{"formula": "orthorhombic Nd3InS6", "sg": "No. 58", "xc": "DFT-HSE06", "remark": "4f levels left out", "calculated bandgap [eV]": 1.7}
{"formula": "tetragonal praseodymium oxide iodide (PrOI)", "sg": "No. 129", "xc": "DFT-HSE06", "remark": "4f levels left out", "calculated bandgap [eV]": 4.7}
{"formula": "triclinic CaCu2(P2O7)2", "sg": "No. 2", "xc": "DFT-HSE06", "calculated bandgap [eV]": 2.2}
{"formula": "monoclinic Nb2V3W6", "sg": "No. 12", "xc": "DFT-r2SCAN", "calculated bandgap [eV]": 0.0}
{"formula": "monoclinic Mg3Ga2Sn2", "sg": "No. 12", "xc": "DFT-HSE06", "calculated bandgap [eV]": 0.0}
{"formula": "monoclinic Ca2CuRuO6", "sg": "No. 5", "xc": "DFT-HSE06", "calculated bandgap [eV]": 0.9}
{"formula": "cubic MoAl", "sg": "No. 227", "xc": "DFT-r2SCAN", "calculated bandgap [eV]": 0.0}
{"formula": "tetragonal Zn2Fe2OTe3", "sg": "No. 115", "xc": "DFT-HSE06", "calculated bandgap [eV]": 1.4}
{"formula": "LaAgPF", "sg": "P4/nmm", "xc": "DFT-HSE06", "calculated bandgap [eV]": 0.4}
{"formula": "monoclinic TlNBr", "sg": "No. 14", "xc": "r²SCAN+rVV10", "calculated bandgap [eV]": 3.2}
{"formula": "Na3Cr3NbS8", "sg": "R-3m", "xc": "DFT-HSE06", "calculated bandgap [eV]": 0.8}
{"formula": "triclinic C11H12N4", "sg": "No. 2", "xc": "r²SCAN+rVV10", "calculated bandgap [eV]": 2.2}
{"formula": "rhombohedral Rb2KMg3H9", "sg": "No. 166", "xc": "DFT-HSE06", "calculated bandgap [eV]": 3.9}
{"formula": "orthorhombic Y3GaTe6", "sg": "No. 36", "xc": "DFT-HSE06", "calculated bandgap [eV]": 1.4}
{"formula": "rhombohedral chromium sesquiselenide (Cr2Se3)", "sg": "No. 166", "xc": "r²SCAN+rVV10", "calculated bandgap [eV]": 0.1}
{"formula": "Li4Nd3Ge4", "sg": "Immm", "xc": "DFT-r2SCAN", "remark": "4f levels left out", "calculated bandgap [eV]": 0.0}